Simulation summary

Calculations on 2H-carborundum (P6_3mc) (initial structure: wurtzite) with PET-OMAD-S (machine-learned potential) yield a structural energy difference relative to the R3m form of 4.24 meV per atom.